Cd-doped InP (F-43m, 6.1×10²⁰ cm⁻³, 3.12% of In sites substituted), periodic doping, neutral charge state, lattice vectors held at pristine r2SCAN+rVV10 values, SOC off | LAK on r2SCAN geometries (remark: not checked against measurements) | EV − EF 0.156 eV | depth of the Fermi level below the CBM 1.728 eV
the second transition state in the aqueous cleavage of the Si-N bond of SiH(NH2)2-NHSiH3 (a cluster model of hydrogen-rich nitride or polysilazane) by OH⁻, 3 further explicit waters, etchant at 1 mol/L, associative path; at this point: H transfer | B3LYP-D4/C-PCM | Si–N(leaving group) distance 1.967 angstrom | imaginary frequency magnitude 1071 cm-1
interstitial H near the interface of Si0.75Ge0.25 on Si(001) with the Si0.75Ge0.25 coherently strained, 8.3-Å depth in Si0.75Ge0.25 relative to interface 1, 2 Si first neighbours at q = +1 versus 1 at q = -1 | hybrid DFT (HSE06) (remark: one site in one model) | net spin moment, q = -1 0.00 Bohr magnetons | closest-neighbor bond length of the H atom, to Si, charge state -1 1.677 angstrom | IAO-based partial atomic charge on H at total charge -1 -0.23 e
gas-phase electron-impact dissociative ionization RuO2I2 + e⁻ → I⁺ + RuO2I + 2e⁻ | B2GP-PLYP-D3(BJ)//ωB97X-D3(BJ) (remark: not checked against measurements; includes a large, rough spin-orbit shift) | Eth (thermochemical, 0 K) 12.15 eV
gas-phase dissociative ionization e⁻ + ZrCpBr2 → ZrBr2⁺ + Cp + 2 e⁻ | r2SCAN-D4//ωB97X-D3(BJ) (remark: not checked against measurements) | Eth (thermochemical, 0 K) 11.69 eV
bulk ZnF2 [P42/mnm], etch reaction ZnF2(s) + 2 H(Me2amd)(g) → Zn(Me2amd)2(g) + 2 HF(g) (Me2amd = N,N'-dimethylacetamidinate) | rev-vdW-DF2//r2SCAN+rVV10 (remark: only r2SCAN+rVV10 has a lab check's verdict) | total reaction energy per atom removed 2.22 eV
the gas-phase dissociative electron attachment e⁻ + NHBr → NBr⁻ (as loosely held pieces) + H | PBE0-D3(BJ)//ωB97X-D3(BJ) (remark: not checked against measurements) | Eth (thermochemical, 0 K) 2.25 eV
amorphous In-Ga-Zn-O (In:Ga:Zn = 1:1:4), Zn atom (bonded to 4 O; 3.84 Å from the defect) at an O vacancy holding two H (charge 0; as two H on metals; the missing O was bonded to 1 Ga and 2 Zn; nearest metals Zn at 1.8 Å, Zn at 1.9 Å, Ga at 2.4 Å, Zn at 3.3 Å and Ga at 3.3 Å) | LAK on r2SCAN geometries (remark: such values missed their lab check; a learned potential made the glass) | nuclear quadrupole coupling constant C_Q of ⁶⁷Zn 16.6 MHz
Al(CH3CH(CH2)CH3)2(Me-amd) adsorbed on Al-terminated RuAl(100), Me-amd: N,N'-dimethylacetamidinate | RPBE//rev-vdW-DF2 (remark: the same calculation in rev-vdW-DF2 missed its lab check) | adsorption energy E_ads (negative = bound) 0.28 eV | reaction energy to form it from solid aluminum and gaseous CH4, NH3 and H2 11.11 eV
the gas-phase dissociative ionization e⁻ + MeCHO → HCO⁺ + CH3 + 2 e⁻, parent molecule: acetaldehyde | ωB97M-V//ωB97X-D3(BJ) | Eth (thermochemical, 0 K) 11.79 eV
interstitial hydrogen in amorphous indium zinc oxide (In:Zn = 1:5), in charge state +1, bonded as H–O(Zn)3 with O–Zn distances 2.02, 2.03, 2.06 Å, next O 1.87 Å from H | DFT (r2SCAN) (remark: a learned potential made the glass; this method's wavenumbers just missed their lab check) | harmonic O-H stretching frequency 3390 cm-1 | O-H bond length 0.982 angstrom | q_Bader(H) 0.59 e
gas-phase reaction BiH2(SH) → BiH + H2S | transition-state theory on ωB97M(2)//PBE0-D3(BJ) (remark: not checked against measurements; the products need a change of spin) | log10(k∞/s⁻¹) at 200 °C -0.7 | log10(k∞/s⁻¹) at 300 °C 1.8 | log10(k∞/s⁻¹) at 400 °C 3.5
the reaction CO* → C* + O* on Sc/Si-terminated ScSi(010) (axes c < a < b) | r2SCAN+rVV10//rev-vdW-DF2 (remark: the same calculation in rev-vdW-DF2 missed its lab check; the program warned about an electronic state) | activation energy (Ea) relative to the adsorbed reactant state 0.65 eV | apparent activation barrier, referenced to the gas-phase reactant -1.09 eV
reaction BBr3(g) + Si2H6(g) → BBr2SiH3(g) + SiH3Br(g) | PW6B95-D3(BJ)//ωB97X-D3(BJ) (remark: not checked against measurements) | reaction enthalpy ΔHr (298 K) -6.9 kJ/mol
clean (001) surface of monoclinic WO3, ordered monolayer of the thiol C8H18S (R-SH → RS* + H*, R = octyl, H* on a surface anion), 3.69 molecules/nm², 2 per cell | rev-vdW-DF2 (remark: this kind of calculation missed its lab check; protons moved, so the layer isn't quite the equation's product) | d_SAM (top uncoated-surface atom to top adsorbate atom, excl. H) 7.3 angstrom
gaseous InMeBr, name: bromo(methyl)indium | ωB97M-V//ωB97X-D3(BJ) (remark: not checked against measurements) | vertical ionisation energy (VIE) 7.83 eV | adiabatic ionisation potential (AIP) 6.81 eV | vertical electron affinity EA_v 1.69 eV | adiabatic electron affinity 2.17 eV | vertical photodetachment energy of the anion 2.44 eV